Simulation summary

r²SCAN+D3(BJ) gives Ga5PAs4 in I-4m2 a calculated smallest direct gap of 1.319 eV. Experimentally, GaP0.2As0.8 (alloy, F-43m) has a band gap of 1.67 eV (polycrystal, 1e+17 carriers per cm³, 300 K, direct, electroreflectance).
DFT-HSE06 gives Pb3GeS3Se in Pmmm a calculated smallest direct gap of 0.362 eV and a hole mass (harmonic mean over directions) of 0.115 m_e.
GW (G0W0@r²SCAN) predicts that scandium tin telluride (ScSnTe3) in P-31m has a calculated smallest direct gap of 1.247 eV.
HSE06+D3 gives C2F4 in P21/c a calculated smallest direct gap of 6.480 eV.